Simulation summary

## orthorhombic VMn₁₁B₂C₂ (space group Amm2, no. 38)
PBE results
average volume per atom: 9.4 Å³ per atom